Calculated properties

At the DFT (r2SCAN) level, S trapped at a vacancy of N in ZrN (space group Fm-3m) (S next to 6 Zr) shows a shortest S-Zr interatomic distance of 2.46 Å and a S offset from the closest perfect-lattice N position (a vacancy) of 0.00 Å.